HSE06 hybrid DFT run on Mo2CuRh (P4/mmm) finished: density of electronic states g(E) within roughly 0.2 eV on either side of the Fermi level = 0.784 states/eV per atom, mean carrier speed at the Fermi energy = 4.547 10⁵ m/s
DFT (PBEsol) run on BeAg2SnO4 (I-4) finished: density of electronic states g(E) within roughly 0.2 eV on either side of the Fermi level = 0.336 states/eV per atom
DFT (PBEsol) run on In3As2 (R-3m) finished: density of electronic states g(E) within roughly 0.2 eV on either side of the Fermi level = 0.351 states/eV per atom, G_Hill = 25.60 GPa, E_VRH = 66.90 GPa, second-order elastic constant C11 = 92.31 GPa, second-order elastic constant C12 = 40.91 GPa, second-order elastic constant C13 = 41.57 GPa
HSE06 hybrid DFT run on Nb4SnC2P (P-6m2), keeping the Nb4GaC2P lattice finished: density of electronic states g(E) within roughly 0.2 eV on either side of the Fermi level = 0.323 states/eV per atom
HSE06 hybrid DFT run on La2Ag3Si (Pmm2), keeping the La2Pt3Si lattice finished: density of electronic states g(E) within roughly 0.2 eV on either side of the Fermi level = 0.488 states/eV per atom
HSE06 hybrid DFT run on Hf2GaN (R3m), external pressure of 7.5 GPa finished: density of electronic states g(E) within roughly 0.2 eV on either side of the Fermi level = 0.285 states/eV per atom, mean carrier speed at the Fermi energy = 6.069 10⁵ m/s
TM run on Y2TiInN (P4/mmm), keeping the Y2HfInN lattice finished: density of electronic states g(E) within roughly 0.2 eV on either side of the Fermi level = 0.561 states/eV per atom, spin polarization near EF = 16.87 %, highest spin magnetic moment among all atomic sites = 0.837 μ_B
rVV10 run on 2H-VSe2 (P6_3/mmc) finished: density of electronic states g(E) within roughly 0.2 eV on either side of the Fermi level = 0.291 states/eV per atom, spin polarization near EF = -46.16 %, highest spin magnetic moment among all atomic sites = 0.938 μ_B